Computed values

[r2SCAN] tetragonal Li2S4SiZn (space group I-4): static dielectric constant = 7
[vdW-DF-cx] trigonal C2NVZr2 (space group P-3m1): density of electronic states g(E) within roughly 0.2 eV on either side of the Fermi level = 0.236 states/eV per atom
[PET-OMat-S (machine-learned potential)] tetragonal HfNbO4 (space group I4_1md): frequency of the lowest Γ-point optical mode (negative values denote imaginary frequencies) = 83.95 cm⁻¹
[PET-OMAD-S (machine-learned potential)] orthorhombic AlGa2In2Sb5 (space group Imm2) (remark: without LO-TO splitting): highest phonon wavenumber at q = 0 (without LO–TO splitting) = 301 cm⁻¹
[PBEsol] Ba2Au3 (space group R-3m): intrinsic resistivity at 300 K = 34 μΩ-cm
[revTPSS] orthorhombic AgCuFr2O4 (space group Amm2), +1% uniaxial strain along [100]: calculated VBM–CBM gap = 1.2 eV
[optPBE-vdW] monoclinic Mg2O3SZr (space group Cm) (remark: doubtful): harmonic mean of the directional hole effective masses = 0.795 m0
[r2SCAN] tetragonal AgTaTiW (space group P4mm), on the lattice of TiTaWRu: phonon-limited in-plane resistivity ρ_ab at 300 K = 36.84 μΩ-cm, 300 K lattice-scattering resistivity along c = 26.52 μΩ-cm, electron-phonon mass enhancement parameter λ = 0.798, electron MFP at 300 K = 3.071 nm
[LDA] tetragonal Te2Ti3 (space group I4/mmm): density of electronic states g(E) within roughly 0.4 eV on either side of the Fermi level = 0.889 states/eV per atom
[MS0] zinc-blende tin carbide: mean atomic volume = 16 Å³ per atom
[PBEsol] rhombohedral Ga3MnRu4 (space group R-3m) (remark: not the ground state): density of electronic states g(E) within roughly 0.2 eV on either side of the Fermi level = 0.707 states/eV per atom, spin polarization near E_F = 22.15 %, Voigt–Reuss–Hill shear modulus = 111.5 GPa, Young's modulus E in the Hill approximation = 289.2 GPa, C11 = 402.4 GPa, C12 = 163.6 GPa
[r2SCAN] orthorhombic Al3Nb2 (space group Fdd2): intrinsic resistivity at 300 K = 63 μΩ-cm
[r2SCAN] tetragonal Cs2F5Mo (space group P4/mmm) (remark: not the ground state): frequency of the lowest Γ-point optical mode (negative values denote imaginary frequencies) = 46.51 cm⁻¹
[PBEsol] orthorhombic Cd2S3SeZn2 (space group Cmm2), +3.6% uniaxial strain along [010] (remark: doubtful): static dielectric constant = 10
[LDA] cubic AuCa2O6Sc (space group Fm-3m): calculated direct band gap = 1.696 eV
[LDA] BaSr3S4 (space group P4/mmm): C13 = 18.83 GPa, C33 = 130.3 GPa, C44 = 23.73 GPa, Hill-averaged Poisson ratio = 0.250, v_L (polycrystal) = 4.987 km s⁻¹, isotropic aggregate V_S = 2.879 km s⁻¹
[SCAN] cubic Al3Au4GaMg4 (space group P-43m): density of electronic states g(E) within roughly 0.4 eV on either side of the Fermi level = 0.374 states/eV per atom
[HSE06] La3PS2 (space group Immm): mean atomic volume = 26 Å³ per atom
[MACE-MPA-0 (machine-learned potential)] rhombohedral BaGaPtSr (space group R3m): bulk modulus B = 16 GPa
[r2SCAN] trigonal Al2CoCuNi (space group P3m1), +1.5% shear strain between [0001] and [1-100]: calculated VBM–CBM gap = 0.0 eV
[PBEsol] cubic Cu4InSc (space group F-43m), +0.8% uniaxial strain along [001]: frequency of the lowest Γ-point optical mode (negative values denote imaginary frequencies) = 103.6 cm⁻¹
[HSE06] tetragonal AlGa2InP4 (space group P-4m2), +0.5% biaxial strain in the (001) plane: calculated direct band gap = 2.164 eV
[optB88-vdW] trigonal MgMo2N4Zn (space group P-3m1): effective mass of electrons = 0.71 m0
[HSE06] monoclinic AlBi4In3 (space group Pm): mean atomic volume = 37 Å³ per atom
[PET-OMAD-S (machine-learned potential)] Au2Al2S2TeSe (space group P1) (remark: without LO-TO splitting): highest phonon wavenumber at q = 0 (without LO–TO splitting) = 414 cm⁻¹
[rVV10] monoclinic BrILa2Pt2 (space group C2/m): harmonic mean of the directional hole effective masses = 0.685 m0, Voigt–Reuss–Hill shear modulus = 11.12 GPa, Young's modulus E in the Hill approximation = 29.91 GPa, maximum phonon frequency at Γ (simulation cell) = 165.8 cm⁻¹, ΔH_mix relative to LaPtI (P-3m1) and LaPtBr (P-3m1) = 1.625 meV/atom, Hill-averaged Poisson ratio = 0.344
[PBEsol] orthorhombic gallium oxide (space group Pnma), on the lattice of Sc2O3 (remark: doubtful): polarization-averaged long-wavelength refractive index = 2.248 [experiment: unstrained Ga2O3 (C2/m): refractive index = 1.84 (single crystal, at 980 nm, lower of two values)]
[r2SCAN] rhombohedral Al9CaY2 (space group R-3m): density of electronic states g(E) within roughly 0.4 eV on either side of the Fermi level = 0.441 states/eV per atom
[HSE06] monoclinic Br12Cs3Pb4Rb (space group Pm) (remark: doubtful: it includes the strain energy of another functional's geometry): ΔH_mix relative to CsPbBr3 (Pnma) and RbPbBr3 (Pnma) = 0.034 meV/atom
[r²SCAN+SOC] Ca3Li2Zn2P4 (space group P-3m1): calculated direct band gap = 1.016 eV
[HSE06] orthorhombic CuRh2V (space group Ama2): density of electronic states g(E) within roughly 0.2 eV on either side of the Fermi level = 0.311 states/eV per atom
[HSE06] tetragonal Au2MgSiTe4 (space group I-4): mean atomic volume = 30 Å³ per atom